Computed values

We ran hybrid DFT (HSE06) on a vacancy of Al next to interstitial H in wurtzite AlN [P63mc] (charge -1, spin 1/2, about Cs symmetry, nucleus: Al with 4 N at 1.87 to 1.90 Å, 1.87 Å from the atom with the most spin) and found that its aluminum-27 nuclear quadrupole coupling eQV_zz/h is 3.93 MHz, its η_EFG is 0.04, its atomic spin population (Voronoi partitioning) is 0.001 electrons, its integrated s spin density inside the atomic PAW sphere is -0.003 electrons, its p-projected spin magnetization within the atom's PAW sphere is -0.005 electrons and its integrated d spin density inside the atomic PAW sphere is 0.004 electrons. We ran r2SCAN ΔSCF on arsenic on a lattice site (AsC) in cubic diamond (carbon) (charge +1, atom: C with 3 C at 1.52 Å and 1 As at 1.77 Å, 1.8 Å from the defect) (remark: such values missed their lab check; less sure, as charge may have moved towards the hole) and found that its ΔBE(C 1s) vs. defect-free bulk is 0.76 eV and its final-state relaxation contribution to the C 1s BE shift from the perfect-lattice value is -0.09 eV. When a 3-atom tungsten nucleus on the surface of monolayer WSe2 (lowest form found, unreacted with the surface) is calculated with rev-vdW-DF2 (remark: the same calculation in r2SCAN+rVV10 missed its lab check; rests on an intact structure that is metastable against reacting with the surface), the binding energy per atom relative to isolated adatoms (positive = bound) is 2.96 eV and the binding energy of one atom to the rest of the adsorbed cluster, relative to an isolated adatom (positive if bound) is 4.72 eV. We ran transition-state theory on r2SCAN+rVV10 on the reaction BuSH → C4H9S* + H* (by C-H scission; BuSH = butanethiol) on bare Ir(111) (1.02 nm² cell, gas at 10 Pa) (remark: this method missed its lab check on sticking probabilities; assumes that the H is carried off; with estimated vibrations) and found that its log10(r_net / s⁻¹) per site at 150 °C, competing reactions neglected is 4.4, its log10(r_net / s⁻¹) per site at 250 °C, competing reactions neglected is 4.4, its log10(r_net / s⁻¹) per site at 350 °C, competing reactions neglected is 4.3 and its log10(r_net / s⁻¹) per site at 450 °C, competing reactions neglected is 4.3.